Compound & Symmetry & Functional & Remark & Result \\
\hline
Sc3Rh2Ag & P4/mmm, tetragonal & r2SCAN+rVV10 & - & calculated band gap 0.00 eV \\
Li2TlSbBr6 & R-3, rhombohedral & HSE06 & - & volume 33.6 Å³/atom \\
BaSrSi8O18 & P312, trigonal & r2SCAN+D3(BJ)-ATM & - & hole mass (harmonic mean over directions) 2.026 m_e \\
AsO2 & C2/c, monoclinic & HSE06 & - & calculated band gap 3.50 eV \\
Ni2In3Sn & Fmm2, orthorhombic & r2SCAN & - & calculated band gap 0.00 eV \\
Ba3S2Se & P-3m1, trigonal & AM05 & - & hole mass (harmonic mean over directions) 0.534 m_e \\
Y3LuO8 & Cm, monoclinic & r2SCAN & doubtful & mean electron effective mass 1.34 m_e \\
Ba2SnPbO6 & R3, rhombohedral & HSE06 & - & calculated band gap 3.23 eV \\